First-principles data

Calculations on a surface Ni atom (bonded to 6 Al and 4 Ni, and to B of the adsorbate; 0.2 Å below the adsorbate-free surface's top heavy atom) beside intact adsorbed BH3 on bare NiAl(110) (coverage 1.08 per nm²) with r2SCAN+rVV10 yield a shortest bond length Ni-Al of 2.37 Å, a longest bond length Ni-Al of 2.54 Å, a shortest bond length Ni-Ni of 2.74 Å, a longest bond length Ni-Ni of 2.95 Å and a bond length Ni-B (to the adsorbate) of 2.18 Å.